DFT results

We ran RPBE-D3//r²SCAN+rVV10 on SiMe4 adsorbed on hydroxylated monoclinic HfO2(-111), with 2.3 terminal OH, 2.3 bridging OH and 2.3 H2O per nm² (intact molecule, surface coverage 0.76 nm^-2) (remark: not checked against measurements) and found that its adsorption energy, defined as E(adsorbate/surface) − E(surface) − E(free adsorbate) is -0.50 eV.
When MoCl$_{5}$ adsorbed on Mo(110) already carrying 14.3 Zn adatoms per square nanometre (slab area 1.12 × 10⁻¹⁴ cm² per cell) is calculated with r²SCAN+rVV10//rev-vdW-DF2 (remark: the same calculation in rev-vdW-DF2 missed its lab check on clean surfaces), the energy of adsorption (negative = exothermic) is -3.85 eV.
We ran ωB97M-V//r²SCAN+rVV10 on O$_{3}$ adsorbed on silanol-terminated α-quartz SiO$_{2}$(0001), 9.7 geminal Si–OH nm⁻² (intact molecule, surface coverage 0.70 nm^-2) (remark: the same calculation in r2SCAN+rVV10 missed its lab check) and found that its adsorption energy, defined as E(adsorbate/surface) − E(surface) − E(free adsorbate) is -0.20 eV.
We ran ωB97M-V//r²SCAN+rVV10 on Hf(NEtMe)4 adsorbed on Si(100)-(2×1), with one H on each dimer atom (intact molecule, surface coverage 0.42 nm^-2) (remark: not checked against measurements) and found that its adsorption energy, defined as E(adsorbate/surface) − E(surface) − E(free adsorbate) is -0.89 eV.